freestanding (100)-oriented tetragonal Hf$_{0.5}$Zr$_{0.5}$O$_2$ (P42/nmc) thin film with a thickness of 3 cation layers, indexed on a 3.6 × 3.6 × 5.2 Å cell, Hf and Zr in alternate planes, bare / HSE06 on r2SCAN+rVV10 geometries (remark: not checked against measurements) / energy of the crystal that it was cut from relative to the bulk monoclinic (P21/c) phase: 124.3 meV per cation
freestanding (112)-oriented tetragonal HfO$_2$ (P42/nmc) thin film with a thickness of 10 cation layers, indexed on a 3.6 × 3.6 × 5.2 Å cell, bare / PBEsol on r2SCAN+rVV10 geometries (remark: not checked against measurements) / energy of the crystal that it was cut from relative to the bulk monoclinic (P21/c) phase: 134.8 meV per cation